Crystal; Case; Functional; Remark; Result
surface reaction CH3C(O)2CHC(O)O_ads → CH3C(O)2CC(O)O_ads + H_ads on single-crystal Rh(100); -; r²SCAN+rVV10//rev-vdW-DF2; the same calculation in rev-vdW-DF2 missed its lab check; activation energy (E_a) relative to the adsorbed reactant state 0.95 eV
dissociation of adsorbed CH3CH2OH into adsorbed CH2CH2OH and H on CH3-precovered Ru(0001) (5.9 CH3 per nm²); lateral cell area: 1.02 nm²; r²SCAN+rVV10//rev-vdW-DF2; the same calculation in rev-vdW-DF2 missed its lab check on clean surfaces' barriers; "activation energy (E_a) relative to the adsorbed reactant state 0.73 eV; reverse reaction barrier with respect to separately adsorbed products 1.00 eV; transition-state energy referenced to the vapour-phase reactant 0.16 eV"
the reaction (CH3)2NNH2* → CH3N(CH2)NH2* + H* on Mo(110) precovered with 4.5 N(CH3)2 per nm²; 1.12 nm² cell; r²SCAN+rVV10//rev-vdW-DF2; "the same calculation in rev-vdW-DF2 missed its lab check on clean surfaces' barriers; the layer rearranges into a higher form than its reference, and a lower one may exist; the barrier may be too high, as the path starts above the reactants' lowest state"; activation energy (E_a) relative to the adsorbed reactant state 0.84 eV
elementary step CH3OH* ⟶ CH3O* + H* on an Ir(111) surface precovered with hexafluoroacetylacetonate at 1.9 nm⁻²; 1.61 nm² cell, hfac: hexafluoroacetylacetonate; optB88-vdW//rev-vdW-DF2; "the same calculation in rev-vdW-DF2 missed its lab check on clean surfaces' barriers; the barrier may be too high, as the path starts above the reactants' lowest state"; "activation energy (E_a) relative to the adsorbed reactant state 1.10 eV; reverse reaction barrier with respect to separately adsorbed products 0.74 eV"
reaction Mo(N(CH3)2)* → Mo(CH3NCH2)* + H* on Mo/Si-terminated tetragonal MoSi2(110); -; RPBE//rev-vdW-DF2; "the barrier may be too low, as DFT didn't follow the whole path; the top lies below the separated reactants or products"; activation energy (E_a) relative to the adsorbed reactant state 0.70 eV